DFT results

formula, case, functional, remark, result
Mg cluster (n = 4) deposited on α-cristobalite SiO₂(101) with 4.9 Q³ (single) silanols per nm², lowest in energy among the heaped or upright isomers, r2SCAN+rVV10, -, shortest Mg-Mg distance within the cluster 2.92 Å; shortest distance to a surface O atom 2.16 Å; net Bader charge on the cluster 0.38 e; net Hirshfeld spin moment on the cluster 0.0 μB; adhesion energy against the free cluster frozen in this shape (positive if bound) 1.01 eV
amorphous Al2O3 with 7.2 OH per nm², "C atom (bonded to 3 F and C; one of 2 alike) of intact adsorbed hexafluoroacetylacetone (enol), coverage 0.90 per nm²", PBEsol ΔSCF on r2SCAN+rVV10 geometries, "not checked against measurements; one small patch, and a learned potential made the glass; the surface is metastable, as it has a lower form; less sure, as electrons probably drifted into a level that the hole pulls down", "core-level C 1s binding-energy shift (relative to C bonded to 3 F and C in gaseous Hhfac, a mean over 2 such atoms) -1.06 eV"